Computed values

bixbyite-phase In₂O₃ (111) surface after fluorination (3.4 × 10¹⁴ bridging F atoms/cm²), surface In atom (bonded to 5 O, and to O of the adsorbate; 1.6 Å below the adsorbate-free surface's top heavy atom) beside reacted acetylacetone (enol) (split into C5H7O2 (on In) and H (on O)), at a coverage of 0.56/nm² by r2SCAN ΔSCF on r2SCAN+rVV10 geometries (remark: its lab check passed, but had no case like this; other products may be lower) → In 3d5/2 binding energy shift relative to the substrate peak 0.19 eV, initial-state contribution to the In 3d5/2 core-level shift relative to the substrate peak 0.14 eV, In 3d5/2 core-level shift from the substrate line (final-state part only) 0.05 eV